Ta2AlScO8 (Cmmm)
functional: DFT-PBEsol
hole mass (harmonic mean over directions): 1.954 m_e
shear modulus (Hill average): 107.4 GPa
Young's modulus (Hill average): 275.6 GPa
Poisson's ratio (Hill average): 0.283
longitudinal speed of sound in a polycrystal: 7.111 km/s

AgIn2AlF6 (Fm-3m)
functional: DFT (LDA)
remark: doubtful
hole mass (harmonic mean over directions): 6.268 m_e

ThLiNSe (R-3m)
functional: r²SCAN+SOC
hole mass (harmonic mean over directions): 1.027 m_e

Pt2NaS3 (R-3m)
functional: TASK
hole mass (harmonic mean over directions): 1.306 m_e

GaNaFr2Cl5F (I4mm)
functional: DFT-r2SCAN
hole mass (harmonic mean over directions): 1.482 m_e
highest zone-centre vibration of the computed cell: 452.3 cm⁻¹

In2AlGaSSe3 (Cm)
functional: r²SCAN+D3(BJ)
hole mass (harmonic mean over directions): 0.361 m_e
highest zone-centre vibration of the computed cell: 382.7 cm⁻¹
energy of mixing from In2Ga2SSe3 and In2Al2SSe3 in the Cm structure: -6.131 meV/atom

ordered Cs1.25Rb0.75Te (Pm)
functional: r²SCAN+D3(BJ)
hole mass (harmonic mean over directions): 1.442 m_e

Ag2TlInI4 (P2/m)
functional: GAM
hole mass (harmonic mean over directions): 0.615 m_e

HgSnSe2 (R3m)
functional: DFT (LDA)
hole mass (harmonic mean over directions): 0.884 m_e
shear modulus (Hill average): 13.26 GPa
Young's modulus (Hill average): 33.06 GPa
elastic constant C11: 39.49 GPa
elastic constant C12: 14.20 GPa

Na2TiF6 (P-62m)
functional: DFT-r2SCAN
remark: doubtful
hole mass (harmonic mean over directions): 5.473 m_e

Ag2TeI4 (I4/m)
functional: GFN1-xTB (tight binding)
remark: doubtful
hole mass (harmonic mean over directions): 3.667 m_e

LaScIn2O6 (R-3)
functional: optPBE-vdW
remark: doubtful
hole mass (harmonic mean over directions): 2.310 m_e